| Formula | Symmetry | Case | Functional | Remark | Result |
|---|---|---|---|---|---|
| Al2PCl2Br | P2/m | - | PBE+D3(BJ) | - | atomic volume 26.3 Å³ per atom |
| Sr2GeVO6 | No. 164 | - | DFT (PBEsol) | without LO-TO splitting | ω_max(Γ) 664 1/cm |
| LaTe2I2 | - | sheet | DFT (r2SCAN) | - | direction-averaged hole mass mh (harmonic mean) 3.709 m0 |
| V5Bi4Sb5 | No. 85 | - | DFT (PBE) | - | atomic volume 21.8 Å³ per atom |